Within DFT (r2SCAN), B2 Ga2 K1 Na1 O7 (P-31c, trigonal) is found to have a density of 3.42 g/cc and a cohesive energy (E_coh) of 5.40 eV atom⁻¹. a (2 0 -1)-oriented C4 La3 Rh1 surface (C2/m, monoclinic) was studied in DFT (r2SCAN), where its WF equals 2.9 eV.